Calculated properties

Crystal, Symmetry, Theory, Remark, Mixing energy relative to PtSe2 and PtS2 in the P-3m1 structure [meV per atom]
Pt2Se3S, #164, rMS-RPBEl, doubtful: it includes the strain energy of another functional's geometry, 1.335
Pt2SeS3, #164, r²SCAN+rVV10, doubtful: it includes the strain energy of another functional's geometry, 2.873